Computed values

Formula, Space group, Case, Theory, Result
CaVF5, "C2/c, No. 15", "O-for-F substitution (site 3 of 3), 1/20 substitution", PBEsol+U, net spin moment of the cell 7 μB; largest spin moment on one atom 1.857 μB
Ta3Mo2, "I4/mmm, No. 139", "neutral Mo-site vacancy, cell size N_atoms = 25", r²SCAN, mean outward shift of the defect site's first shell of neighbours -0.037 Å; largest shift of a host atom 0.048 Å
CdVO3(1 0 0) surface, "Pnma, No. 62", slab thickness = 14.3 Å, PBEsol, magnetic moment 0.20 μB/atom
BiVO4, Pbcn, "(010) surface, 11.9 Å film", rMS-RPBEl, ionization potential 7.38 eV